DFT results

crystal	symmetry	method	calculated bandgap energy [eV]
Rb3Ce2SnS6	#12	hybrid DFT (HSE06)	0.40
LiPu2Cl6	#14	r²SCAN+rVV10	0.00